{"formula": "Pt5Cu7", "sg": "P3m1", "case": "Ga replacing Pt (Ga_Pt) (site 2 of 5), dopant: Ga, 20%", "xc": "r2SCAN+SOC", "density of states within about 0.4 eV of the Fermi level [states/eV per atom]": 0.438}
{"formula": "HfFeCo4", "sg": "F-43m", "xc": "SCAN+rVV10", "density of states within about 0.4 eV of the Fermi level [states/eV per atom]": 0.840, "spin polarisation near the Fermi level [%]": -52.21, "largest spin moment on one atom [μB]": 3.075}
{"formula": "Zr5Al", "sg": "P-62m", "xc": "DFT (PBEsol)", "density of states within about 0.4 eV of the Fermi level [states/eV per atom]": 0.972}
{"formula": "La3TiAl2O9", "sg": "Cmmm", "xc": "DFT (PBEsol)", "density of states within about 0.4 eV of the Fermi level [states/eV per atom]": 0.281, "spin polarisation near the Fermi level [%]": 28.60, "largest spin moment on one atom [μB]": 0.493}
{"formula": "Ag8Al3", "sg": "C2/m", "case": "neutral antisite Al on the Ag sublattice (Al_Ag) (site 3 of 4), 33-atom supercell", "xc": "DFT (r2SCAN)", "density of states within about 0.4 eV of the Fermi level [states/eV per atom]": 0.250}
{"formula": "Ge2SbTeSe2", "sg": "Pm", "xc": "hybrid DFT (HSE06)", "density of states within about 0.4 eV of the Fermi level [states/eV per atom]": 0.174}
{"formula": "SrRhAs", "sg": "P63/mmc", "case": "La substituting for Sr, 1 in 8", "xc": "DFT (PBEsol)", "density of states within about 0.4 eV of the Fermi level [states/eV per atom]": 0.761}
{"formula": "Te3Se4", "sg": "C2/m", "xc": "rVV10", "density of states within about 0.4 eV of the Fermi level [states/eV per atom]": 0.269}
{"formula": "ordered MoVS3.5Te0.5", "sg": "P3m1", "case": "neutral antisite Te on the S sublattice (Te_S) (site 6 of 7), 36-atom supercell", "xc": "r2SCAN+D3(BJ)", "remark": "doubtful", "density of states within about 0.4 eV of the Fermi level [states/eV per atom]": 0.206}
{"formula": "In3Al2N4As", "sg": "Cm", "case": "B substituting for Al (next to 1 N), 1 in 6", "xc": "DFT (r2SCAN)", "density of states within about 0.4 eV of the Fermi level [states/eV per atom]": 0.048}
{"formula": "Fe6GaGe", "sg": "P-6m2", "case": "neutral Fe vacancy (site 1 of 2), 24-atom cell", "xc": "DFT (r2SCAN)", "density of states within about 0.4 eV of the Fermi level [states/eV per atom]": 0.586, "spin polarisation near the Fermi level [%]": -34.91, "net spin moment of the cell [μB]": 41.37, "largest spin moment on one atom [μB]": 2.586}
{"formula": "Mg4In2N", "sg": "I41/amd", "case": "neutral missing In atom (V_In), 28-atom supercell", "xc": "v2-sregTM", "density of states within about 0.4 eV of the Fermi level [states/eV per atom]": 0.242}
{"formula": "Ta4Ir", "sg": "I4/m", "xc": "DFT (LDA)", "density of states within about 0.4 eV of the Fermi level [states/eV per atom]": 0.659}
{"formula": "orthorhombic WP", "case": "Bi replacing P (Bi_P), 1/16 substitution", "xc": "HSE12s+SOC", "density of states within about 0.4 eV of the Fermi level [states/eV per atom]": 0.363}
{"formula": "Ba6IrPt2", "sg": "R-3", "xc": "DFT (PBEsol)", "density of states within about 0.4 eV of the Fermi level [states/eV per atom]": 0.658}
{"formula": "Ni5GeAs", "sg": "P4/mmm", "case": "neutral missing Ge atom (V_Ge), 28-atom supercell", "xc": "DFT (PBEsol)", "remark": "doubtful: the average over energy may be far from the value at the Fermi level itself, and can even change the other way", "density of states within about 0.4 eV of the Fermi level [states/eV per atom]": 0.571}